Simulation summary

transition-state theory on rev-vdW-DF2//r²SCAN+rVV10 gives the reaction Hf(NMe2)4 → C8H23HfN4* + H* (by C-H scission; Hf(NMe2)4 = tetrakis(dimethylamido)hafnium) at a full inhibitor layer of aniline (bound by aniline → C6H6N* + ½ H2; 3.3 per nm²) on clean Ru(10-10) (A = 0.92 nm², P = 10 Pa) (remark: not checked against measurements; an unconfirmed saddle; assumes that the H is carried off; crowded by its periodic images; its electronic state is in doubt; r2SCAN+rVV10's magnetism here may be an artefact; the inhibitors move aside, over an unknown barrier; with estimated vibrations) a log10(r_net / s⁻¹) per site at 150 °C, competing reactions neglected of -19.1, a log10(r_net / s⁻¹) per site at 250 °C, competing reactions neglected of -16.7 and a log10(r_net / s⁻¹) per site at 350 °C, competing reactions neglected of -15.1.

transition-state theory on HSE06-D3(BJ)//r²SCAN+rVV10 gives the reaction O-H* + Hf(NMe2)4 → O-Hf(NMe2)3* + HNMe2 (Hf(NMe2)4 = tetrakis(dimethylamido)hafnium) at a full inhibitor layer of FC6H4NH2 (bound by FC6H4NH2 + OH* → C6H5NF* + H2O; 3.3 per nm²), less one molecule per cell, on amorphous HfO2 with 6.7 OH per nm² (1.19 nm² cell, gas at 10 Pa) (remark: not checked against measurements; one patch of a glass that a learned potential made; with estimated vibrations) a log10(r_net / s⁻¹) per site at 150 °C, competing reactions neglected of 0.6, a log10(r_net / s⁻¹) per site at 250 °C, competing reactions neglected of -0.7 and a log10(r_net / s⁻¹) per site at 350 °C, competing reactions neglected of -1.5.

transition-state theory on optB88-vdW//r²SCAN+rVV10 gives the reaction SiH3(NiPr2) → SiH2(NiPr2)* + H* (SiH3(NiPr2) = (diisopropylamino)silane) at a full inhibitor layer of aniline (bound by aniline → C6H6N* + ½ H2; 2.7 per nm²), less one molecule per cell, on clean W(110) (A = 1.48 nm², P = 10 Pa) (remark: not checked against measurements; assumes that the H is carried off; with estimated vibrations) a log10(r_net / s⁻¹) per site at 150 °C, competing reactions neglected of 4.3, a log10(r_net / s⁻¹) per site at 250 °C, competing reactions neglected of 4.3 and a log10(r_net / s⁻¹) per site at 350 °C, competing reactions neglected of 4.3.

transition-state theory on optB88-vdW//r²SCAN+rVV10 gives the reaction CCTBA → Co2(CO)5(C6H10)* + CO* (CCTBA = dicobalt hexacarbonyl tert-butylacetylene) at a full inhibitor layer of aniline (bound by aniline → C6H6N* + ½ H2; 4.5 per nm²), less one molecule per cell, on pristine TiN(100) (A = 1.78 nm², P = 10 Pa) (remark: not checked against measurements; the product can fall back, so it assumes a further step that takes 1 s; with estimated vibrations) a log10(r_net / s⁻¹) per site at 150 °C, competing reactions neglected of -19.6, a log10(r_net / s⁻¹) per site at 250 °C, competing reactions neglected of -18.8 and a log10(r_net / s⁻¹) per site at 350 °C, competing reactions neglected of -18.2.

transition-state theory on rev-vdW-DF2//r²SCAN+rVV10 predicts that the reaction O-H* + Ir(MeCp)(chd) → O-Ir(MeCp)(chd·H)* (Ir(MeCp)(chd) = (1,3-cyclohexadiene)(methylcyclopentadienyl)iridium) at a full inhibitor layer of (dimethylamino)trimethylsilane (bound by SiMe3(NMe2) + H* → SiC3H9* + C2H7N; 2.8 per nm²) on amorphous SiO2 with 4.1 OH per nm² (1.45 nm² cell, gas at 10 Pa) (remark: not checked against measurements; from a constrained structure, not a true saddle; one patch of a glass that a learned potential made; the final products' energy is unknown; the slab has a lower form; with estimated vibrations) has a log10(r_net / s⁻¹) per site at 150 °C, competing reactions neglected of -61.6, a log10(r_net / s⁻¹) per site at 250 °C, competing reactions neglected of -50.2 and a log10(r_net / s⁻¹) per site at 350 °C, competing reactions neglected of -42.4.

transition-state theory on r²SCAN+rVV10 gives the reaction [C6H6N]* + CoCp(CO)2 → C5H5* + [C6H6N]Co(CO)2 (CoCp(CO)2 = dicarbonyl(cyclopentadienyl)cobalt) at a full inhibitor layer of aniline (bound by aniline → C6H6N* + ½ H2; 5.4 per nm²) on clean Cu(111) (A = 1.48 nm², P = 10 Pa) (remark: not checked against measurements; from a constrained structure, not a true saddle; the final products' energy is unknown; the top may be a constrained point on the way into the layer; with estimated vibrations) a log10(r_net / s⁻¹) per site at 150 °C, competing reactions neglected of -73.0, a log10(r_net / s⁻¹) per site at 250 °C, competing reactions neglected of -59.2 and a log10(r_net / s⁻¹) per site at 350 °C, competing reactions neglected of -49.9.